Calculated properties

Crystal; Symmetry; System; Functional; Result
Ga4Se3S; P3m1; -4.5% biaxial strain in the (0001) plane; rev-vdW-DF2; electron effective mass m* 0.38 mₑ
BiSbTe₃; -; sheet; LDA; mean in-plane stiffness (2D Young's modulus) 59.99 N/m